Calculated properties

Q: What does a mean-field microkinetic model on RPBE//rev-vdW-DF2 (worse than guessing on published processes) give for three-step thermal ALD of Mo on the Mo(110) surface with sequential MoOF₄, CH₃CH₂I and H₂ exposures (doses: 10 Pa for 2 s then 100 Pa for 10 s then 100 Pa for 10 s, with 5 s purges) (remark: this model missed its lab check; saturation is unsure, as dense layers rebuild the surface; no growth of Mo; that may be false, as this functional puts deposition too far uphill)?
A: The net Mo deposition per ALD cycle at 100 °C is 0.00 atoms/nm² and the net Mo deposition per ALD cycle at 200 °C is 0.023 atoms/nm².